Simulation summary

Within PBEsol, ordered Cd0.5Zn0.5Te0.75Se0.25 (space group C2, monoclinic) (temperature: 300) is found to have a κ_lat,c (300 K, BTE, PBEsol) of 4.85 W m-1 K-1.

Within PBEsol, hexagonal lanthanum oxysulfide (space group P-3m1, trigonal) (temperature: 300) is found to have a κ_lat,c (300 K, BTE, PBEsol) of 8.74 W m-1 K-1. In the lab, it shows a thermal conductivity of 0.05 W/(cm K), or 5 W/(m K) (hexagonal, single crystal).

AlSiCN (space group P3m1, trigonal) (temperature: 300) was studied in PBEsol, where its κ_lat,c (300 K, BTE, PBEsol) equals 218.40 W m-1 K-1.

Within PBEsol, calcite-type GaBO3 (space group R-3c) (temperature: 300, grain: 20) is found to have a κ_lat,c (300 K, BTE, PBEsol) of 16.48 W m-1 K-1.